DFT results

When the (101̄4) surface of InNaS₂ in R3̄m is calculated with r2SCAN meta-GGA, the specific surface energy is 0.3 J m⁻².

We ran r²SCAN+rVV10 on the (221) surface of K₃O₄V in P2₁3 (remark: perhaps lowered by a distortion) and found that its specific surface energy is 0.5 J m⁻².

When the (151) surface of W5Mo in Cmmm is calculated with r²SCAN+rVV10, the specific surface energy is 4.1 J m⁻².

When the (101̄4) surface of 3R-CaSi₂ in R3̄m is calculated with r²SCAN+rVV10, the specific surface energy is 1.1 J m⁻².

When the (110) surface of antiperovskite Ca₃OSn is calculated with r2SCAN meta-GGA (remark: may be polar), the specific surface energy is 1.4 J m⁻².

When the (110) surface of Mg2SnO4 in Cmmm is calculated with r2SCAN meta-GGA (remark: may be polar), the specific surface energy is 2.8 J m⁻².

We ran r2SCAN meta-GGA on the (1̄11) surface of BiCa₄LaO₁₂Ta₂ in P1 and found that its specific surface energy is 1.2 J m⁻².

When the (101) surface of As₂KLa₂O₅Ru₂Sc₂ in I4/mmm is calculated with r2SCAN meta-GGA, the specific surface energy is 1.3 J m⁻².